Cd4SeTe3 (space group No. 156), (0001) biaxial strain, ε = -1%
functional: GGA-PBE
volume: 34.7 Å³ per atom

Sn2Ge3Te5 (space group C2/m)
functional: GGA-PBE
calculated band gap: 0.19 eV